- AlB2-type NbB2 in P6/mmm, Ta substituting for Nb, under +1.2% of biaxial strain in the (0001) plane, 1 in 8: PBEsol substitution energy 0.20 eV
- WMo3S8 in Imm2, Bi substituting for Mo (site 1 of 2), 1 in 6: LDA (remark: doubtful: it includes the strain energy of another functional's geometry) substitution energy 6.78 eV
- Zn5S4Te in No. 8, S-site P (P(S)) (site 2 of 4), substitution level 1/12: PBEsol substitution energy 1.77 eV
- CaCdBiF in No. 129, Bi-site Sn (Sn(Bi)), substitution level 1/8: PBEsol substitution energy -0.04 eV
- Hg2SSe in No. 156, Se-site I (I(Se)), substitution level 1/9: MACE-MPA-0 (machine-learned potential) substitution energy -0.09 eV
- KLaTi2O6 in No. 38, La-site Bi (Bi(La)), substitution level 1/4: PBEsol (remark: doubtful: the cells may differ in a second way, such as a distortion that only some of them made, so their differences needn't come from the stated change) substitution energy 6.38 eV
- HfTa3C4 in No. 221, C-site P (P(C)) (next to 2 Hf and 4 Ta), substitution level 1/16: PET-MAD-S 1.6 (machine-learned potential) substitution energy 1.53 eV
- Ge3Si5 in No. 1, Ge-site Ga (Ga(Ge)) (site 1 of 3), substitution level 1/12: PW91 (remark: doubtful: it includes the strain energy of another functional's geometry) substitution energy 0.43 eV
- WSe2 (tungsten diselenide), W-site Ga (Ga(W)) in a sheet, substitution level 1/12: PBEsol substitution energy 3.74 eV
- TiMoSi in Ima2, Al substituting for Si, 1 in 8: r2SCAN substitution energy 1.25 eV
- Sn2CdSeTe2 in No. 156, Se-site P (P(Se)), substitution level 1/4: PBE (remark: doubtful: it includes the strain energy of another functional's geometry) substitution energy 1.29 eV
- rock-salt vanadium monocarbide in No. 225, C-site S (S(C)), substitution level 1/16: PBEsol substitution energy 0.30 eV
- Si (silicon), In on a lattice site (In(Si)), substitution level 1/32: revPBE (remark: doubtful) substitution energy 1.31 eV
- WN (tungsten mononitride) in No. 194, W-site Mn (Mn(W)) (site 1 of 2), substitution level 1/16: PET-OMat-S (machine-learned potential) substitution energy -0.53 eV
- TiWAl6 in No. 123, Ti-site Hf (Hf(Ti)), substitution level 1/4: r2SCAN (remark: doubtful: it includes the strain energy of another functional's geometry) substitution energy 0.25 eV
- B20 CoSi in P213, Sn substituting for Si, 1 in 16: r2SCAN substitution energy 2.62 eV
- PtSSe, Se-site Bi (Bi(Se)) in a sheet, substitution level 1/12: PBEsol substitution energy 1.30 eV
- PtPdTe2S2 in No. 6, S-site Cl (Cl(S)) (next to 2 Pd and 1 Pt), substitution level 1/8: r2SCAN+rVV10 (remark: doubtful: it includes the strain energy of another functional's geometry) substitution energy -0.21 eV
- trigonal selenium, Sb on a lattice site (Sb(Se)), substitution level 1/27: r2SCAN+D3(BJ) substitution energy 0.25 eV
- In3Al2PAs4 in No. 8, Al-site Cd (Cd(Al)) (site 2 of 2), substitution level 1/6: PBE (remark: doubtful: it includes the strain energy of another functional's geometry) substitution energy 1.10 eV
- TiMoAl6 in No. 123, Ti-site W (W(Ti)), 1-in-4 doping, with -1.2% equibiaxial strain parallel to (001): PBE (remark: doubtful: it includes the strain energy of another functional's geometry) substitution energy 1.06 eV
- L12-ordered Au3Cu, Cu-site Pt (Pt(Cu)), substitution level 1/8: PBEsol substitution energy 0.37 eV
- Ga3AlN3As in No. 156, N-site C (C(N)) (site 3 of 3), substitution level 1/12: LDA (remark: doubtful: it includes the strain energy of another functional's geometry) substitution energy 1.91 eV
- Hg2SeTe in No. 160, Hg-site Zn (Zn(Hg)) (next to 1 Se and 3 Te), substitution level 1/14: PET-OMAD-S (machine-learned potential) substitution energy -0.71 eV